DFT (r2SCAN) predicts that YNpO₄(OH)₂ (space group P-1) has a B/G ratio of 1.42, a longitudinal wave velocity of 3.75 km/s, a shear sound velocity of 2.26 km/s, a Debye sound velocity vD of 2.50 km/s, a Debye temperature (ΘD) of 321 K and a κL,min of 0.86 W m-1 K-1.
DFT (r2SCAN) gives Mg4PtAu3 (space group P4/mmm) (remark: metallic, and in good metals electrons carry most of the heat) a B/G ratio of 3.23, a longitudinal wave velocity of 3.63 km/s, a shear sound velocity of 1.70 km/s, a Debye sound velocity vD of 1.91 km/s, a Debye temperature (ΘD) of 221 K and a κL,min of 0.59 W m-1 K-1.
DFT (r2SCAN) predicts that Nb₆SnSb (space group Amm2) (remark: metallic, and in good metals electrons carry most of the heat) has a B/G ratio of 3.44, a longitudinal wave velocity of 5.06 km/s, a shear sound velocity of 2.32 km/s, a Debye sound velocity vD of 2.61 km/s, a Debye temperature (ΘD) of 293 K and a κL,min of 0.76 W m-1 K-1.
r²SCAN+rVV10 predicts that Ba₂TeSe (space group R-3m) has a B/G ratio of 1.73, a longitudinal wave velocity of 3.56 km/s, a shear sound velocity of 2.03 km/s, a Debye sound velocity vD of 2.26 km/s, a Debye temperature (ΘD) of 197 K and a κL,min of 0.37 W m-1 K-1.
r²SCAN+rVV10 predicts that Y₆P₂Te₃S (space group C2/m) (remark: metallic, and in good metals electrons carry most of the heat) has a B/G ratio of 1.56, a longitudinal wave velocity of 5.16 km/s, a shear sound velocity of 3.03 km/s, a Debye sound velocity vD of 3.36 km/s, a Debye temperature (ΘD) of 341 K and a κL,min of 0.72 W m-1 K-1.
DFT (r2SCAN) gives Y3NiIn3Ga2 (space group P-62m) (remark: metallic, and in good metals electrons carry most of the heat) a B/G ratio of 1.40, a longitudinal wave velocity of 4.84 km/s, a shear sound velocity of 2.92 km/s, a Debye sound velocity vD of 3.23 km/s, a Debye temperature (ΘD) of 346 K and a κL,min of 0.77 W m-1 K-1.
DFT (r2SCAN) predicts that MnCo₂Al₄ (space group R-3m) (remark: metallic, and in good metals electrons carry most of the heat) has a B/G ratio of 1.58, a longitudinal wave velocity of 7.27 km/s, a shear sound velocity of 4.26 km/s, a Debye sound velocity vD of 4.72 km/s, a Debye temperature (ΘD) of 594 K and a κL,min of 1.6 W m-1 K-1.
DFT (r2SCAN) predicts that CaNbIr (space group P4/nmm) (remark: metallic, and in good metals electrons carry most of the heat) has a B/G ratio of 2.51, a longitudinal wave velocity of 4.19 km/s, a shear sound velocity of 2.14 km/s, a Debye sound velocity vD of 2.39 km/s, a Debye temperature (ΘD) of 249 K and a κL,min of 0.58 W m-1 K-1.
r²SCAN+rVV10 gives C₃₂H₂₈MnO₁₀ (space group P-1) a B/G ratio of 2.39, a longitudinal wave velocity of 4.56 km/s, a shear sound velocity of 2.36 km/s, a Debye sound velocity vD of 2.64 km/s, a Debye temperature (ΘD) of 371 K and a κL,min of 1.1 W m-1 K-1.
DFT (r2SCAN) gives TiFe₅Al₄ (space group P4/mmm) (remark: metallic, and in good metals electrons carry most of the heat) a B/G ratio of 1.42, a longitudinal wave velocity of 6.79 km/s, a shear sound velocity of 4.09 km/s, a Debye sound velocity vD of 4.52 km/s, a Debye temperature (ΘD) of 582 K and a κL,min of 1.6 W m-1 K-1.
DFT (r2SCAN) predicts that Sr₂ScPd₃As₄ (space group P-4m2) (remark: metallic, and in good metals electrons carry most of the heat) has a B/G ratio of 2.96, a longitudinal wave velocity of 4.30 km/s, a shear sound velocity of 2.07 km/s, a Debye sound velocity vD of 2.33 km/s, a Debye temperature (ΘD) of 252 K and a κL,min of 0.62 W m-1 K-1.
DFT (r2SCAN) predicts that Sc₃Te (space group Cmcm) (remark: metallic, and in good metals electrons carry most of the heat) has a B/G ratio of 1.71, a longitudinal wave velocity of 5.19 km/s, a shear sound velocity of 2.97 km/s, a Debye sound velocity vD of 3.30 km/s, a Debye temperature (ΘD) of 342 K and a κL,min of 0.75 W m-1 K-1.